Computed values

hydroxylated monoclinic HfO2(-111), with 2.3 terminal OH and 2.3 bridging OH per nm², reaction Ru(tmm)(CO)3 → Ru(tmm)(CO)2* + CO (Ru(tmm)(CO)3 = tricarbonyl(trimethylenemethane)ruthenium) at a full inhibitor layer of (dimethylamino)trimethylsilane (bound by SiMe3(NMe2) + H* → SiC3H9* + C2H7N; 3.1 per nm²), 1.31 nm² cell, gas at 10 Pa by transition-state theory on r2SCAN+rVV10 (remark: not checked against measurements; from a constrained structure, not a true saddle; with estimated vibrations) => Arrhenius activation energy of the reaction from the adsorbed state (250 °C) 4.82 eV, log10 of the prefactor of the reaction from the adsorbed state in s⁻¹ (250 °C) 12.8, log10 of the rate constant of the reaction from the adsorbed state in s⁻¹ (250 °C) -33.7, log10 of the reaction probability per collision (250 °C) -48.1
bare Pt(111) surface, reaction Hf(NMe2)4 → Hf(NMe2)3* + NMe2* (Hf(NMe2)4 = tetrakis(dimethylamido)hafnium) at a full inhibitor layer of butanal (bound by butanal → C4H7O* + ½ H2; 5.4 per nm²), less one molecule per cell,, 1.67 nm² of surface per supercell by optB88-vdW//r2SCAN+rVV10 (remark: not checked against measurements; from a constrained structure, not a true saddle; the reference layer relaxed to a lower form) => transition-state energy (relative to the separated reactants) 1.84 eV, activation barrier (from the adsorbed state) 2.77 eV, shift of the transition-state energy by the inhibitor (inhibited less uninhibited surface, each at its best site) 4.50 eV
methylated amorphous SiO2 (a model of SiOCH), with 2.8 Si-CH3 and 1.4 OH per nm², carrying the product of O-H* + Mo(PhEt)2 → O-Mo(PhEt)(PhEt·H)*, reaction Mo(PhEt)(PhEt·H)* + H2 → Mo(PhEt·H)(H2)* + PhEt (with the co-reactant's H-H bond parted), 1.45 nm² of surface per supercell by rev-vdW-DF2//r2SCAN+rVV10 (remark: not checked against measurements; one patch of a glass that a learned potential made; the precursor's own reaction is doubtful; the slab may have a lower form) => reaction energy (from the separated reactants to the adsorbed products) 0.10 eV, reaction energy (from the separated reactants to the separated products) 0.54 eV, desorption energy of the gaseous product 0.44 eV
amorphous WO3 with 4.1 OH per nm² (a model of tungsten's native oxide), carrying the product of O-H* + Ru(dmbd)(CO)3 → O-Ru(CO)3(dmbd·H)*, H2 adsorbed, 1.46 nm² of surface per supercell by HSE06-D3(BJ)//r2SCAN+rVV10 (remark: not checked against measurements; one patch of a glass that a learned potential made) => molecular adsorption energy (negative if bound) -0.15 eV
Ge(100)-(2×1) with H-Ge-Ge-H surface dimers (one H per dimer atom), reaction Ge-H* + MoF6 → Ge-F* + MoHF5, 1.28 nm² of surface per supercell by optB88-vdW//r2SCAN+rVV10 (remark: not checked against measurements) => reaction energy (from the separated reactants to the adsorbed products) 0.09 eV, reaction energy (from the separated reactants to the separated products) 0.90 eV, desorption energy of the gaseous product 0.81 eV
bare Cu(111) surface, reaction [C7H8N]* + Ru(EtCp)2 → EtCp* + [C7H8N]Ru(EtCp) (Ru(EtCp)2 = bis(ethylcyclopentadienyl)ruthenium) at a full inhibitor layer of p-toluidine (bound by toluidine → C7H8N* + ½ H2; 4.0 per nm²), 1.48 nm² of surface per supercell by rev-vdW-DF2//r2SCAN+rVV10 (remark: not checked against measurements; a surface atom is drawn up, over an unknown barrier) => reaction energy (from the separated reactants to the separated products) 3.95 eV
β-Si3N4(0001) with 6.0 OH and 6.0 NH per nm², carrying the product of O-H* + Ru(EtCp)(dmpd) → O-Ru(EtCp)* + Hdmpd, reaction Ru(EtCp)* + H2 → RuH(EtCp)* + H* (with that H on an atom that held the fragment), 1.50 nm² of surface per supercell by ωB97M-V//r2SCAN+rVV10 (remark: not checked against measurements; the reference surface relaxed to a lower form; the slab has a lower form) => transition-state energy (relative to the separated reactants) 0.76 eV, reaction energy (from the separated reactants to the adsorbed products) -0.07 eV
bare Mo(110) surface, reaction Ru(acac)2(CO)2 → Ru(acac)(CO)2* + acac* (Ru(acac)2(CO)2 = bis(acetylacetonato)dicarbonylruthenium), 1.54 nm² of surface per supercell by optB88-vdW//r2SCAN+rVV10 (remark: not checked against measurements; a structure isn't fully relaxed) => reaction energy (from the separated reactants to the adsorbed products) -5.52 eV
bare W(110) surface, reaction Mo(cht)(CO)3 → Mo(cht)(CO)2* + CO* (Mo(cht)(CO)3 = tricarbonyl(cycloheptatriene)molybdenum) at a full inhibitor layer of ethanol (bound by EtOH → C2H5O* + ½ H2; 6.7 per nm²), less one molecule per cell,, 1.48 nm² of surface per supercell by rev-vdW-DF2//r2SCAN+rVV10 (remark: not checked against measurements; a higher saddle may lie on the way; a spectator ligand has slipped on or left its metal; from a constrained structure, not a true saddle; the reference layer relaxed to a lower form) => transition-state energy (relative to the separated reactants) 2.15 eV, activation barrier (from the adsorbed state) 2.48 eV, shift of the transition-state energy by the inhibitor (inhibited less uninhibited surface, each at its best site) 7.37 eV
bare Co(0001) surface, reaction HfCpCl3 → HfCl3* + C5H5* (HfCpCl3 = trichloro(cyclopentadienyl)hafnium), 0.84 nm² of surface per supercell by optB88-vdW//r2SCAN+rVV10 (remark: not checked against measurements) => reaction energy (from the separated reactants to the adsorbed products) -2.17 eV
TiN(111) capped with a complete NH layer in place of the next N layer, MoOCl4 adsorbed, 0.93 nm² of surface per supercell by r2SCAN+rVV10 (remark: crowded by its periodic images; the adsorbed molecule is an ion) => change in the cell's dipole moment on adsorption (positive if its positive end points outward) -1.54 e Å, change in work function on adsorption 3.00 eV, zero-point correction to the adsorption energy 0.00 eV, harmonic entropy of adsorption (250 °C, 1 bar) -168 J/(mol K)
bare Ru(0001) surface, reaction HfCp2Me2 → C12H15Hf* + H* (by C-H scission; HfCp2Me2 = bis(cyclopentadienyl)dimethylhafnium) at a full inhibitor layer of acetic acid (bound by AcOH → C2H3O2* + ½ H2; 7.6 per nm²), in-plane cell area 1.57 nm², pressure of the gas 10 Pa by transition-state theory on rev-vdW-DF2//r2SCAN+rVV10 (remark: not checked against measurements; a surface atom is drawn up, over an unknown barrier; from a constrained structure, not a true saddle; the final products' energy is unknown; the inhibitors move aside, over an unknown barrier; with estimated vibrations) => log10 of the net rate per site in s⁻¹, ignoring competing reactions (150 °C) -68.5, log10 of the net rate per site in s⁻¹, ignoring competing reactions (250 °C) -56.1, log10 of the net rate per site in s⁻¹, ignoring competing reactions (350 °C) -47.6
(NH2 + H)/Si(100)-(2×1) (1 NH2 and 1 H per dimer, all NH2 on the same side of the row), reaction Mo(CO)6 → Mo(CO)5* + CO, 1.18 nm² of surface per supercell by ωB97M-V//r2SCAN+rVV10 (remark: r2SCAN+rVV10 missed its lab check on barriers) => activation barrier (from the adsorbed state) 1.47 eV, transition-state energy (relative to the separated reactants) 0.89 eV
amorphous MoO3 slab with a surface OH density of 4.1 per nm², modeling the native oxide on molybdenum, tricarbonyl(trimethylenemethane)ruthenium adsorbed on a full inhibitor layer of bis(dimethylamino)dimethylsilane (bound by SiMe2(NMe2)2 + H* → SiC4H12N* + C2H7N; 2.0 per nm²), in-plane cell area 1.46 nm², pressure of the gas 10 Pa by transition-state theory on r2SCAN+rVV10 (remark: not checked against measurements; one patch of a glass that a learned potential made; with estimated vibrations) => log10 of the equilibrium fractional coverage by the intact molecule, ignoring reactions (250 °C) -9.1
bare CoSi2(111), ending in a Si-Co-Si trilayer, reaction MoO2Cl2 → MoO2Cl* + Cl* at a full inhibitor layer of butanethiol (bound by BuSH → C4H9S* + H*; 3.6 per nm²), less one molecule per cell,, 1.10 nm² cell, gas at 10 Pa by transition-state theory on optB88-vdW//r2SCAN+rVV10 (remark: not checked against measurements; with estimated vibrations) => Arrhenius activation energy of the reaction from the adsorbed state (400 °C) 0.39 eV, log10 of the rate constant of the reaction from the adsorbed state in s⁻¹ (400 °C) 10.3, log10 of the reverse rate constant in s⁻¹ (400 °C) 12.2, log10 of the forward rate per site in s⁻¹, ignoring the reverse reaction (400 °C) 4.2
wurtzite-structure (B4) CoO(0001) with 5.7 bridging OH per nm², standing in for the native oxide of cobalt, bis(ethylcyclopentadienyl)ruthenium adsorbed on a full inhibitor layer of 3-hexyne (bound by hexyne + H* → C6H11*; 2.8 per nm²), 1.40 nm² of surface per supercell by rev-vdW-DF2//r2SCAN+rVV10 (remark: not checked against measurements; this method nearly closes the oxide's gap) => molecular adsorption energy (negative if bound) -0.58 eV
amorphous-like RuO2 layer on Ru(0001) with 3.8 surface OH per nm² (modelling Ru's native oxide), reaction O-H* + Hf(NMe2)4 → O-Hf(NMe2)3* + HNMe2 (Hf(NMe2)4 = tetrakis(dimethylamido)hafnium) at a full inhibitor layer of pyridine (bound by pyridine → pyridine*; 1.9 per nm²), less one molecule per cell,, 1.57 nm² of surface per supercell by rev-vdW-DF2//r2SCAN+rVV10 (remark: not checked against measurements; from a constrained structure, not a true saddle; its electronic state is in doubt; one patch of a glass that a learned potential made) => transition-state energy (relative to the separated reactants) -2.43 eV, shift of the transition-state energy by the inhibitor (inhibited less uninhibited surface, each at its best site) 0.37 eV
bare Rh(111) surface, MoCl5 adsorbed on a full inhibitor layer of (dimethylamino)trimethylsilane (bound by SiMe3(NMe2) → SiC5H14N* + ½ H2; 2.0 per nm²), 0.99 nm² of surface per supercell by optB88-vdW//r2SCAN+rVV10 (remark: not checked against measurements; its electronic state is in doubt; r2SCAN+rVV10's magnetism here may be an artefact; the inhibitors move aside, over an unknown barrier) => molecular adsorption energy (negative if bound) -3.46 eV
bare C54-TiSi2(001) slab, reaction Hf(NMe2)4 → C8H23HfN4* + H* (by C-H scission; Hf(NMe2)4 = tetrakis(dimethylamido)hafnium) at a full inhibitor layer of trimethoxy(propyl)silane (bound by Si(nPr)(OMe)3 → SiC5H13O2* + CH3O*; 1.3 per nm²), in-plane cell area 1.57 nm², pressure of the gas 10 Pa by transition-state theory on r2SCAN+rVV10 (remark: not checked against measurements; an unconfirmed saddle; assumes that the H is carried off; the slab has a lower form; with estimated vibrations) => log10 of the net rate per site in s⁻¹, ignoring competing reactions (150 °C) -7.7, log10 of the net rate per site in s⁻¹, ignoring competing reactions (250 °C) -7.6, log10 of the net rate per site in s⁻¹, ignoring competing reactions (350 °C) -7.6
clean TiC (100) facet, reaction Ru(tmm)(CO)3 → C7H5O3Ru* + H* (by C-H scission; Ru(tmm)(CO)3 = tricarbonyl(trimethylenemethane)ruthenium), in-plane cell area 1.21 nm², pressure of the gas 10 Pa by transition-state theory on r2SCAN+rVV10 (remark: this method missed its lab check on sticking probabilities; a lower, reacted state exists; with estimated vibrations) => log10 of the prefactor of the reaction from the adsorbed state in s⁻¹ (250 °C) 12.6, log10 of the rate constant of the reaction from the adsorbed state in s⁻¹ (250 °C) -2.7
amorphous InGaZnO4 surface bearing 6.9 OH groups per nm², reaction Hf(NEtMe)4 → Hf(NEtMe)3* + NEtMe* (Hf(NEtMe)4 = tetrakis(ethylmethylamido)hafnium), 2.33 nm² of surface per supercell by HSE06-D3(BJ)//r2SCAN+rVV10 (remark: r2SCAN+rVV10 missed its lab check on barriers; a higher saddle may lie on the way; a lower path may exist; includes a rearrangement of the surface; one patch of a glass that a learned potential made; the adsorbed molecule has a nearly broken bond; the slab has a lower form) => activation barrier (from the adsorbed state) 1.07 eV
hexagonal-phase La2O3(0001) hydroxylated to 10.0 OH groups/nm², reaction O-H* + MoCl5 → O-MoCl4* + HCl at a full inhibitor layer of aniline (bound by aniline + OH* → C6H6N* + H2O; 3.3 per nm²), 1.20 nm² of surface per supercell by optB88-vdW//r2SCAN+rVV10 (remark: not checked against measurements; a surface atom is drawn up, over an unknown barrier; other bonds change too; the reference layer relaxed to a lower form; the slab has a lower form; the surface has many forms, and lower ones may exist) => reaction energy (from the separated reactants to the separated products) -0.43 eV
amorphous Ta2O5 surface bearing 4.7 OH groups per nm², bis(cyclopentadienyl)dihydridomolybdenum adsorbed, 1.27 nm² of surface per supercell by transition-state theory on optB88-vdW//r2SCAN+rVV10 (remark: not checked against measurements; one patch of a glass that a learned potential made; the slab has a lower form) => Arrhenius activation energy of molecular desorption (250 °C) 1.34 eV, log10 of the rate constant of molecular desorption in s⁻¹ (150 °C) 1.8, log10 of the rate constant of molecular desorption in s⁻¹ (250 °C) 4.8, log10 of the rate constant of molecular desorption in s⁻¹ (350 °C) 6.9, log10 of the rate constant of molecular desorption in s⁻¹ (450 °C) 8.3
amorphous Al2O3 surface with 7.2 F atoms per nm², reaction Hf(OtBu)4 → Hf(OtBu)3* + OtBu* (Hf(OtBu)4 = tetrakis(tert-butoxo)hafnium), in-plane cell area 2.22 nm², pressure of the gas 10 Pa by transition-state theory on HSE06-D3(BJ)//r2SCAN+rVV10 (remark: r2SCAN+rVV10 missed its lab check on sticking probabilities; a higher saddle may lie on the way; an unconfirmed saddle; includes a rearrangement of the surface; one patch of a glass that a learned potential made; the slab has a lower form; with estimated vibrations) => Arrhenius activation energy of the reaction from the adsorbed state (250 °C) 0.27 eV, log10 of the rate constant of the reaction from the adsorbed state in s⁻¹ (250 °C) 12.1